First-principles data

[r2SCAN+rVV10] bare Cu(111) surface, RuO4 adsorbed on a full inhibitor layer of butyltrihydroxysilane (bound by Si(nBu)(OH)3 → SiC4H11O3* + ½ H2; 5.4 per nm²), 1.48 nm² periodic slab model (remark: the reference layer relaxed to a lower form): smallest separation between an Ru atom of the molecule and an H atom of an inhibitor = 3.00 Å, elevation of the precursor's Ru above the highest non-hydrogen atom of the undisturbed layer = 1.8 Å, total Bader charge of the adsorbed molecule = -0.31 e
[r2SCAN+rVV10] clean TiN(100) surface, bis(ethylcyclopentadienyl)ruthenium adsorbed on a full inhibitor layer of octylphosphonic acid (bound by OctPO3H2 → PC8H18O3* + ½ H2; 5.0 per nm²), 1.78 nm² periodic slab model (remark: its electronic state is in doubt): smallest separation between an Ru atom of the molecule and an H atom of an inhibitor = 3.18 Å, elevation of the precursor's Ru above the highest non-hydrogen atom of the undisturbed layer = 2.6 Å, total Bader charge of the adsorbed molecule = 0.02 e